compound, space group, case, functional, remark, formation enthalpy [eV]
Ga3NP2, "Imm2, no. 44", "neutral antisite Ga on the P sublattice, 30-atom cell, from the pure elements", MACE-MPA-0+D3(BJ) (machine-learned potential), -, 1.89
Pt2SnTiS8, "P3m1, no. 156", "neutral missing Pt atom (site 1 of 2), 36-atom cell, from the pure elements", MACE-MPA-0 (machine-learned potential), doubtful: it includes the strain energy of another functional's geometry, 3.61
SnAg5Pd6, "P2/m, no. 10", "neutral antisite Pd on the Ag sublattice (next to 2 Ag, 8 Pd and 2 Sn), 24-atom cell, from the pure elements", hybrid DFT (HSE06), doubtful: it includes the strain energy of another functional's geometry, -0.06
W3TaS7Te, "P3m1, no. 156", "neutral missing S atom (site 7 of 7), 36-atom cell, from the pure elements", r2SCAN+D3(BJ), -, 3.12
ZrScLa2As4, "P2/m, no. 10", "neutral antisite La on the Sc sublattice, 32-atom cell, from the pure elements", hybrid DFT (HSE06), doubtful: it includes the strain energy of another functional's geometry, 0.01
Rh5Ba2Ge4, "Fmmm, no. 69", "neutral missing Rh atom (site 1 of 3), 33-atom cell, from the pure elements", hybrid DFT (HSE06), doubtful: it includes the strain energy of another functional's geometry, 2.19
ordered Hf0.5Zr0.5WC2, "C2/m, no. 12", "neutral missing C atom (next to 1 Hf, 3 W and 2 Zr), 32-atom cell, from the pure elements", PET-MAD-S 1.6 (machine-learned potential), -, 0.38
K2TeBr4I2, "I4/m, no. 87", "neutral missing K atom, 36-atom cell, from the pure elements", DFT-PBEsol, doubtful, 4.13
Pd4FeTi, "Cmmm, no. 65", "neutral missing Ti atom, 36-atom cell, from the pure elements", DFT (r2SCAN), doubtful, 3.10
TiPt4Se5Te5, P3m1, "neutral Ti interstitial, 45-atom cell, from the pure elements", SevenNet-l3i5 (machine-learned potential), doubtful: it includes the strain energy of another functional's geometry, -1.85
Pd5In6, C2/m, "neutral In vacancy (12-fold site), 33-atom cell, Pd-rich", PET-MAD-S 1.6 (machine-learned potential), -, 0.30
Hf6Zr2N, Fm-3m, "neutral Hf vacancy, 36-atom cell, from the pure elements", DFT-PBEsol, doubtful, 2.76
ordered In0.5Ga0.25Al0.25N, "Amm2, no. 38", "neutral missing In atom, 32-atom cell, from the pure elements", DFT (LDA), doubtful: it includes the strain energy of another functional's geometry, 6.27
NbW3Si8, P4/mmm, "neutral Si vacancy (site 4 of 4), 48-atom cell, from the pure elements", DFT-PBEsol, -, 3.11
ordered AlP0.2Sb0.8, "Imm2, no. 44", "neutral antisite Sb on the P sublattice, 70-atom cell, from the pure elements", PET-MAD-S 1.6 (machine-learned potential), -, 0.64
ordered In0.5Al0.5P0.75As0.25, "Cm, no. 8", "neutral missing Al atom (next to 4 P), 32-atom cell, from the pure elements", PET-OMAD-S (machine-learned potential), -, 4.49
AlBP2, "Pmn2_1, no. 31", "neutral Al interstitial, 32-atom cell, from the pure elements", PET-OMat-S (machine-learned potential), -, 1.72
Ni3Cu2Ge2, "R-3m, no. 166", "neutral missing Cu atom, 28-atom cell, from the pure elements", hybrid DFT (HSE06), doubtful: it includes the strain energy of another functional's geometry, 0.89
Fr2KNiF6, I4/mmm, "neutral H interstitial, 30-atom cell, from the pure elements", DFT-PBEsol, -, 2.24
Ni2PdWGe2, "P4mm, no. 99", "neutral interstitial B atom, 24-atom cell, from the pure elements", DFT (r2SCAN), -, 0.95
CuSr2F6, "Cmce, no. 64", "neutral missing F atom (3-fold site), 36-atom cell, from the pure elements", hybrid DFT (HSE06), doubtful: it includes the strain energy of another functional's geometry, 4.38
ordered In0.5Al0.5P0.875As0.125, "Pm, no. 6", "neutral missing In atom (site 3 of 4), 32-atom cell, from the pure elements", DFT (r2SCAN), -, 4.10
CaAg2Zn2, I4/mmm, "neutral Zn vacancy, 25-atom cell, from the pure elements", DFT (r2SCAN), -, 0.84
AlGa5As5Sb, "Pm, no. 6", "neutral missing Ga atom (site 4 of 5), 24-atom cell, from the pure elements", hybrid DFT (HSE06), doubtful: it includes the strain energy of another functional's geometry, 2.92
ordered In0.25Ga0.75Sb, "Pm, no. 6", "neutral missing Ga atom (site 2 of 3), 32-atom cell, from the pure elements", DFT-PBEsol, -, 2.02
NbW4CrN6, P-6m2, "neutral N vacancy (next to 6 W), 48-atom cell, from the pure elements", DFT-PBEsol, "not the ground state; doubtful: the cells may be in different spin or electronic states, so their differences needn't come from the stated change", 0.52
Rh2Ti2Y, "I4/mmm, no. 139", "neutral interstitial H atom, 25-atom cell, from the pure elements", optB88-vdW, doubtful: it includes the strain energy of another functional's geometry, -0.08
ordered Ga0.125Al0.875N, "Fmm2, no. 42", "neutral missing Al atom (site 2 of 4), 48-atom cell, from the pure elements", r2SCAN+D4, -, 8.68
Al2Pt7Ca3, "C2/m, no. 12", "neutral missing Pt atom (7-fold site), 36-atom cell, from the pure elements", hybrid DFT (HSE06), doubtful: it includes the strain energy of another functional's geometry, 2.55
Ni4PtFe3, "R-3m, no. 166", "neutral antisite Pt on the Fe sublattice, 32-atom cell, from the pure elements", hybrid DFT (HSE06), doubtful: it includes the strain energy of another functional's geometry, -0.39
Cs2KCdF6, C2/m, "neutral F vacancy (4-fold site), 30-atom cell, from the pure elements", hybrid DFT (HSE06), doubtful: it includes the strain energy of another functional's geometry, -0.44
InCu10La, "Pmmm, no. 47", "neutral missing Cu atom (site 4 of 5), 24-atom cell, from the pure elements", r2SCAN+SOC, -, 0.54